DFT results

r2SCAN+rVV10 gives Ba+Nb co-substituted HfO2 with the tetragonal P42/nmc structure (cation-site fractions: 3.12% Ba, 6.25% Nb) (stress-free, one quasi-random Hf29Nb2BaO64 cell) (remark: this method missed its lab check; the tetragonal cell is distorted, and is tetragonal only on average) a total energy relative to the ferroelectric orthorhombic phase (Pca21) of 43.1 meV per formula unit.
r2SCAN+rVV10 gives monoclinic (P21/c) ZrO2 with Ga on 3.12% of the cation sites and V on 3.12% of the cation sites (stress-free, one quasi-random Zr30GaVO64 cell) (remark: not checked against measurements) a total energy relative to the ferroelectric orthorhombic phase (Pca21) of -30.0 meV per formula unit.